[r2SCAN+rVV10] PaSc3Tl3Se8 [R-3m]: hole effective mass m_h* in the (001) plane = 43 mₑ